- wurtzite AlN (P63mc), Zr on Al's site, charge -1, 2 unpaired electrons, no free-carrier scattering, 1e20 defects/cm³, averaged over directions: HSE06 (partly with r2SCAN force constants) + T-matrix and Boltzmann transport (remark: the same calculation in r2SCAN missed its lab check on dopants that give free carriers; the defect's scattering is probably a little low; leaves out scattering by the defect's spin or reorientation; from a small supercell, whose images affect the defect strongly) lattice thermal conductivity at 200 K 160 W/(m K), lattice thermal conductivity at 400 K 92.4 W/(m K), lattice thermal conductivity at 600 K 68.1 W/(m K)